DFT results

- AgCoF4 (space group Cmmm): r²SCAN+U largest on-site spin moment (sphere-integrated) 3.03 μ_B
- TiFe4Pd (space group F-43m): r2SCAN mean atoms-in-molecules (AIM) charge on Ti 1.42 e, mean atoms-in-molecules (AIM) charge on Fe -0.16 e, mean atoms-in-molecules (AIM) charge on Pd -0.79 e